First-principles data

1. monoclinic Cd1 Mg1 S1 Se1(010) surface (Pm, No. 6), slab thickness = 6.2 Å: r²SCAN+SOC (remark: doubtful: it includes the strain energy of another functional's geometry) surface energy γ 0.5 J/m²
2. YGa3 (C2/m), neutral Y-on-Ga antisite (10-fold site), 36-atom cell, Y-rich: DFT (PBEsol) E_form 0.3 eV
3. monoclinic Ba2 Pd1 Pt1(100) surface (P21/m, No. 11), slab thickness = 17.1 Å: TM (remark: doubtful: it includes the strain energy of another functional's geometry) surface energy γ 0.7 J/m²
4. cubic Au2 Ga1 Zr1(110) surface (Fm-3m, No. 225), slab thickness = 9.3 Å: DFT (PBEsol) DOS near E_F (about ±0.2 eV) 0.676 states/eV per atom